DFT results

Sr4SnSe5 [No. 79], (100) facet, SnSe-terminated, with SrSe beneath, from the bulk band edges
functional: HSE06
ionization potential: 4.9 eV

KAuS5 [No. 72], (010) facet, terminated by half a layer of K, with AuS2 beneath, from the bulk band edges
functional: r2SCAN
ionization potential: 4.5 eV

C5H5CoN5O3 [No. 2], (001) facet, H-terminated, with HO beneath, from the bulk band edges
functional: HSE06
ionization potential: 5.9 eV

Ba3Er2Cu2PtO10 [No. 12], (001) facet, terminated by half a layer of O, with Cu, ErO2, Ba, ErO2, Cu, 2 O and O beneath, from the bulk band edges
functional: HSE06
remark: 4f levels left out
ionization potential: 6.1 eV